HSE06 hybrid DFT run on K2HgCl4 [C2/m], (010) surface, 8.3 Å film finished: calculated band gap Eg = 4.37 eV
r2SCAN+SOC run on CaAuIn2 [#63], Na on the Ca site, sublattice concentration 1/8 (remark: doubtful: it includes the strain energy of another functional's geometry) finished: ΔE_sub = 1.07 eV
PET-OMAD-S+D3(BJ) (machine-learned potential) run on Sn2BiSbSe2S3 [#8] finished: bulk modulus B = 47 GPa
HSE06 hybrid DFT run on Tl2VF6 [Fm-3m] finished: maximum spin magnetic moment on a single atom = 1.018 Bohr magnetons
r2SCAN meta-GGA run on Zr2InAl [I4/mmm], Fe substituting for Al, 1 in 8 (remark: doubtful) finished: net spin magnetisation per cell = 2.598 Bohr magnetons
HISS+SOC run on CsBr3 [R-3m], (11-20) surface, 12.8 Å film finished: calculated band gap Eg = 3.55 eV
r2SCAN+D3(BJ) run on ordered Hf0.5Zr0.5S1.5Se0.5 [#12] finished: mean interlayer distance = 5.973 Å
optB88-vdW run on MgPbSe2 [#160], Bi on the Mg site, sublattice concentration 1/7 (remark: doubtful: it includes the strain energy of another functional's geometry) finished: ΔE_sub = 2.52 eV
r2SCAN+rVV10 run on MnGeTe3 [#148] finished: DOS near EF (about ±0.2 eV) = 0.368 states/eV per atom, near-EF spin polarization = 99.79 %, maximum spin magnetic moment on a single atom = 4.239 Bohr magnetons
r2SCAN meta-GGA run on Zr6CoAs2 [P31m], neutral As vacancy, 27-atom cell, from the pure elements finished: E_f = 4.94 eV
r2SCAN meta-GGA run on LaAuGe [#187], (11-20) face, 8.8 Å thick film finished: DOS near EF (about ±0.2 eV) = 0.621 states/eV per atom
r2SCAN meta-GGA run on Ca2MnPd9 [P4/mmm] finished: DOS near EF (about ±0.4 eV) = 0.725 states/eV per atom, near-EF spin polarization = -8.82 %, maximum spin magnetic moment on a single atom = 4.283 Bohr magnetons
r2SCAN meta-GGA run on ZrNiSi [#139], (100) face, 11.1 Å thick film finished: mean NN distance = 2.463 Å, separation of the film's two opposite outermost atomic planes = 9.434 Å, minimum distance between any two atoms = 2.307 Å
MACE-MPA-0 (machine-learned potential) run on Sr3SiO [#74] finished: bulk modulus B = 50 GPa
r2SCAN meta-GGA run on Ti6GeSi2 [#189] finished: DOS near EF (about ±0.2 eV) = 0.569 states/eV per atom
r2SCAN+D3(BJ)-ATM run on Sn3PtS5Se3 [#6], Te on the S site (site 1 of 5), sublattice concentration 1/10 finished: calculated maximum gap around the Fermi energy = 0.847 eV, calculated highest occupied to lowest unoccupied eigenvalue gap = 0.847 eV
r2SCAN+rVV10 run on D019 MoIr3, Pd on the Ir site, sublattice concentration 1/18 finished: ΔE_sub = 0.80 eV
r2SCAN meta-GGA run on LaCrO4 [P21/c], Cl substituting for O (site 1 of 4), 1 in 16 finished: net spin magnetisation per cell = 5 Bohr magnetons, maximum spin magnetic moment on a single atom = 1.552 Bohr magnetons
DFT-LDA run on CaY2AlO [#123] finished: elastic stiffness coefficient c33 = 153.0 GPa, elastic stiffness coefficient c44 = 59.07 GPa, Poisson's ratio (Hill) = 0.215, isotropic aggregate VP = 6.213 km s⁻¹, vt (polycrystal) = 3.743 km s⁻¹, Debye temperature from elastic constants = 452.6 K
HSE06 hybrid DFT run on ordered Si0.5Ge0.5 [#11], neutral Ge-on-Si antisite defect (next to 3 Ge and 1 Si), periodic cell with 48 atoms finished: calculated maximum gap around the Fermi energy = 0.973 eV, calculated highest occupied to lowest unoccupied eigenvalue gap = 0.973 eV; vs measured: Si0.5Ge0.5 (alloy, amorphous): optical gap 1.43 eV (film, hydrogenated a-Si,Ge:H, about 50 at.% Ge, magnetron sputtered, Tauc plot)
HISS run on TiS [#109], (100) face, 11.2 Å thick film finished: calculated direct band gap = 0.548 eV
MACE-MPA-0 (machine-learned potential) run on Co4Pt5Ni [#123] finished: lowest zone-centre optic mode frequency (negative when imaginary) = 46.45 1/cm
PBEsol+DMFT run on Mn2As [F-43m], (110) surface, 5.8 Å film finished: calculated band gap Eg = 0.00 eV
HSE06 hybrid DFT run on SrPd2Al [#59], (010) face, 13.8 Å thick film finished: calculated band gap Eg = 0.00 eV